BaTeSe (Imm2) | r2SCAN+rVV10 | Ba 5p PDOS per atom integrated over occupied states 6.0 | centre of gravity of the occupied Ba 5p states with respect to the Fermi energy -13.48 eV | Te 5s PDOS per atom integrated over occupied states 1.9 | centre of gravity of the occupied Te 5s states with respect to the Fermi energy -10.81 eV | Te 5p PDOS per atom integrated over occupied states 4.5 | centre of gravity of the occupied Te 5p states with respect to the Fermi energy -2.45 eV
hexagonal Ge2Sb2Te5 (P-3m1) | r2SCAN+rVV10 | Ge 4s PDOS per atom integrated over occupied states 1.9 | occupied Ge 4s band centre relative to the VBM -7.59 eV | Ge 4p PDOS per atom integrated over occupied states 2.2 | Sb 5s PDOS per atom integrated over occupied states 1.9 | occupied Sb 5s band centre relative to the VBM -9.27 eV | Sb 5p PDOS per atom integrated over occupied states 2.8
TlBiMg2O6 (R3) | r²SCAN | Tl 6s PDOS per atom integrated over occupied states 0.8 | occupied Tl 6s band centre relative to the VBM -4.99 eV | Tl 6p PDOS per atom integrated over occupied states 0.7 | occupied Tl 6p band centre relative to the VBM -2.69 eV | Bi 6s PDOS per atom integrated over occupied states 1.0 | occupied Bi 6s band centre relative to the VBM -8.39 eV
C12H12Cl3FN4O3S (P1) | r2SCAN+rVV10 | N 2p PDOS per atom integrated over occupied states 3.9 | occupied N 2p band centre relative to the VBM -5.24 eV | S 3p PDOS per atom integrated over occupied states 1.3 | occupied S 3p band centre relative to the VBM -6.15 eV | Cl 3p PDOS per atom integrated over occupied states 5.0 | occupied Cl 3p band centre relative to the VBM -2.99 eV
Ti10Ga6N (P-31m) | r²SCAN | Ti 3d PDOS per atom integrated over occupied states 2.8 | centre of gravity of the occupied Ti 3d states with respect to the Fermi energy -1.44 eV | Ga 4s PDOS per atom integrated over occupied states 1.2 | centre of gravity of the occupied Ga 4s states with respect to the Fermi energy -6.55 eV | Ga 4p PDOS per atom integrated over occupied states 2.6 | centre of gravity of the occupied Ga 4p states with respect to the Fermi energy -2.19 eV
C12H14ClN5O4 (P-1) | r2SCAN+rVV10 | N 2p PDOS per atom integrated over occupied states 3.6 | occupied N 2p band centre relative to the VBM -4.66 eV | Cl 3p PDOS per atom integrated over occupied states 5.0 | occupied Cl 3p band centre relative to the VBM -3.75 eV
YbMnSi (Pnma) | r²SCAN | Si 3p PDOS per atom integrated over occupied states 3.3 | centre of gravity of the occupied Si 3p states with respect to the Fermi energy -2.61 eV
InVTe3 (P21/m) | r2SCAN+rVV10 | In 5s PDOS per atom integrated over occupied states 1.2 | occupied In 5s band centre relative to the VBM -5.91 eV | In 5p PDOS per atom integrated over occupied states 1.7 | V 3d PDOS per atom integrated over occupied states 3.8 | occupied V 3d band centre relative to the VBM -1.32 eV | Te 5s PDOS per atom integrated over occupied states 1.8
Mg2AgZn (P4/mmm) | r²SCAN | Ag 4d PDOS per atom integrated over occupied states 9.9 | centre of gravity of the occupied Ag 4d states with respect to the Fermi energy -5.55 eV | Zn 3d PDOS per atom integrated over occupied states 10 | centre of gravity of the occupied Zn 3d states with respect to the Fermi energy -7.69 eV
pyrochlore Lu2Ge2O7 (Fd-3m) | r²SCAN | Lu 5d PDOS per atom integrated over occupied states 1.1 | occupied Lu 5d band centre relative to the VBM -3.02 eV | Lu 4f PDOS per atom integrated over occupied states 14 | occupied Lu 4f band centre relative to the VBM -1.94 eV | Ge 4s PDOS per atom integrated over occupied states 0.6 | occupied Ge 4s band centre relative to the VBM -7.44 eV
Y2NiGeO6 (P21/c) | r2SCAN+U | Ge 4p PDOS per atom integrated over occupied states 0.9 | occupied Ge 4p band centre relative to the VBM -4.75 eV | O 2p PDOS per atom integrated over occupied states 5.0 | occupied O 2p band centre relative to the VBM -2.51 eV
Ca2Ag3Zn5 (P-4m2) | r²SCAN | Ag 4d PDOS per atom integrated over occupied states 9.9 | centre of gravity of the occupied Ag 4d states with respect to the Fermi energy -5.06 eV | Zn 3d PDOS per atom integrated over occupied states 10 | centre of gravity of the occupied Zn 3d states with respect to the Fermi energy -7.47 eV
Be2Am2SiO7 (P-421m) | r²SCAN | O 2p PDOS per atom integrated over occupied states 5.0 | occupied O 2p band centre relative to the VBM -4.35 eV
Co2Ni8Ge (C2/m) | r²SCAN | Co 3d PDOS per atom integrated over occupied states 7.7 | centre of gravity of the occupied Co 3d states with respect to the Fermi energy -3.02 eV | Ni 3d PDOS per atom integrated over occupied states 8.8 | centre of gravity of the occupied Ni 3d states with respect to the Fermi energy -2.29 eV | Ge 4s PDOS per atom integrated over occupied states 1.5 | centre of gravity of the occupied Ge 4s states with respect to the Fermi energy -10.11 eV
ErCuSi (P63/mmc) | r²SCAN | Er 5d PDOS per atom integrated over occupied states 2.2 | centre of gravity of the occupied Er 5d states with respect to the Fermi energy -2.92 eV | Cu 3d PDOS per atom integrated over occupied states 9.7 | centre of gravity of the occupied Cu 3d states with respect to the Fermi energy -3.72 eV | Si 3p PDOS per atom integrated over occupied states 3.4 | centre of gravity of the occupied Si 3p states with respect to the Fermi energy -2.78 eV
Ca3Au7Si4 (Imm2) | r²SCAN | Au 5d PDOS per atom integrated over occupied states 9.7 | centre of gravity of the occupied Au 5d states with respect to the Fermi energy -5.09 eV | Si 3p PDOS per atom integrated over occupied states 3.3 | centre of gravity of the occupied Si 3p states with respect to the Fermi energy -3.72 eV
BaTa3Se6 (P63/mcm) | r2SCAN+rVV10 | Ba 5p PDOS per atom integrated over occupied states 6.0 | centre of gravity of the occupied Ba 5p states with respect to the Fermi energy -13.91 eV | Ta 5d PDOS per atom integrated over occupied states 4.0 | centre of gravity of the occupied Ta 5d states with respect to the Fermi energy -2.76 eV | Se 4p PDOS per atom integrated over occupied states 4.6 | centre of gravity of the occupied Se 4p states with respect to the Fermi energy -3.57 eV
Cs2PaPuS4 (P2/m) | r2SCAN+rVV10 | Pu 5f PDOS per atom integrated over occupied states 5.5 | centre of gravity of the occupied Pu 5f states with respect to the Fermi energy -0.87 eV | S 3p PDOS per atom integrated over occupied states 4.7 | centre of gravity of the occupied S 3p states with respect to the Fermi energy -3.99 eV
LaNiPtSb2 (P4/nmm) | r²SCAN | Pt 5d PDOS per atom integrated over occupied states 9.1 | centre of gravity of the occupied Pt 5d states with respect to the Fermi energy -3.49 eV | Sb 5s PDOS per atom integrated over occupied states 1.6 | centre of gravity of the occupied Sb 5s states with respect to the Fermi energy -10.16 eV | Sb 5p PDOS per atom integrated over occupied states 3.4 | centre of gravity of the occupied Sb 5p states with respect to the Fermi energy -3.95 eV
NaCaNi (P-3m1) | r²SCAN | Ni 3d PDOS per atom integrated over occupied states 9.0 | centre of gravity of the occupied Ni 3d states with respect to the Fermi energy -1.91 eV
Nb6PtC4 (Cmcm) | r²SCAN | Nb 4d PDOS per atom integrated over occupied states 4.0 | centre of gravity of the occupied Nb 4d states with respect to the Fermi energy -3.68 eV | Pt 5d PDOS per atom integrated over occupied states 8.8 | centre of gravity of the occupied Pt 5d states with respect to the Fermi energy -4.29 eV | C 2p PDOS per atom integrated over occupied states 3.2 | centre of gravity of the occupied C 2p states with respect to the Fermi energy -4.50 eV
C15H14O2 (P-1) | r2SCAN+rVV10 | C 2p PDOS per atom integrated over occupied states 2.8 | occupied C 2p band centre relative to the VBM -4.76 eV | H 1s PDOS per atom integrated over occupied states 0.7 | occupied H 1s band centre relative to the VBM -5.42 eV | O 2p PDOS per atom integrated over occupied states 4.6 | occupied O 2p band centre relative to the VBM -4.24 eV
BaAsH (P21/m) | r2SCAN+rVV10 | Ba 5p PDOS per atom integrated over occupied states 6.0 | occupied Ba 5p band centre relative to the VBM -13.18 eV | As 4s PDOS per atom integrated over occupied states 1.7 | occupied As 4s band centre relative to the VBM -9.76 eV | As 4p PDOS per atom integrated over occupied states 4.5 | occupied As 4p band centre relative to the VBM -1.67 eV
Sr2CuIn (Amm2) | r²SCAN | Cu 3d PDOS per atom integrated over occupied states 9.8 | centre of gravity of the occupied Cu 3d states with respect to the Fermi energy -2.79 eV | In 5s PDOS per atom integrated over occupied states 1.6 | centre of gravity of the occupied In 5s states with respect to the Fermi energy -5.42 eV | In 5p PDOS per atom integrated over occupied states 3.3 | centre of gravity of the occupied In 5p states with respect to the Fermi energy -1.47 eV